First-principles data

- cubic HgPb2TeO6 in No. 225: GGA-PBEsol softest optical mode frequency at q = 0 (negative if unstable) -220.5 1/cm
- rhombohedral In3Al4P4As3 in No. 160: MACE-MPA-0 (machine-learned potential) enthalpy of formation -0.38 eV atom⁻¹
- Sb4Se3Te3, sheet: GGA-PBE conduction-band effective mass 0.11 m_0
- rutile VO2 in No. 136, -1.2% biaxial strain in the (110) plane: PET-OMat-S (machine-learned potential) (remark: doubtful: it relaxed to a cell whose proportions differ from the given one's by over 8%) strain energy 5.121 meV per atom, average of the two in-plane principal stresses (tension taken as positive) -6.760 GPa
- W3Ag in P2/m: PET-OMat-S (machine-learned potential) enthalpy of formation 0.47 eV atom⁻¹
- trigonal Si2CGe in No. 156, +0.8% biaxial strain in the (11-20) plane: GGA-PBE cell parameter a 3.495 Å, unit-cell parameter c 11.90 Å, crystallographic density Dx 3.741 g/cc, average nearest-neighbor distance ⟨dNN⟩ 2.072 Å, d_min(C–first shell) 1.908 Å, maximum distance from C to its first-shell neighbors 2.103 Å
- orthorhombic BaTaNb2O6 in No. 38: DFT-LDA cell parameter a 2.928 Å, lattice parameter b 11.77 Å, unit-cell parameter c 7.298 Å, crystallographic density Dx 7.924 g/cc, average nearest-neighbor distance ⟨dNN⟩ 2.053 Å
- tetragonal Cu2Co2PAs in No. 99: GGA-PBEsol enthalpy of formation -0.09 eV atom⁻¹
- SnO2, two-dimensional crystal, -1% uniaxial strain in its plane, at right angles to a shortest lattice vector: vdW-DF2 strain energy 1.010 meV per atom, uniaxial stress (tension positive) -1.033 N/m
- MoAg in Cmmm, +3% uniaxial strain along [100]: PET-OMAD-S (machine-learned potential) atomic volume 15.7 Å³ per atom
- orthorhombic SrAl2TiO6 in No. 44, -2% biaxial strain in the (010) plane: GGA-PBE cell parameter a 5.326 Å, lattice parameter b 7.660 Å, unit-cell parameter c 5.046 Å, crystallographic density Dx 4.604 g/cc, average nearest-neighbor distance ⟨dNN⟩ 1.908 Å, d_min(Sr–first shell) 2.258 Å
- orthorhombic CSi2O6 in No. 21: GGA-PBEsol softest optical mode frequency at q = 0 (negative if unstable) -145.5 1/cm, average ε∞ 2.588